Calculated properties

With r2SCAN, we obtain for tetragonal SrCuSF [P4/nmm] ([001] axis strained by -3.6%, remaining dimensions unchanged) (remark: doubtful) a hole eff. mass (directional harmonic avg.) of 1.014 m0.

Calculations on NaAg2AlF6 [Fm-3m] (at 1.5 GPa) with r2SCAN (remark: doubtful) yield a hole eff. mass (directional harmonic avg.) of 3.081 m0.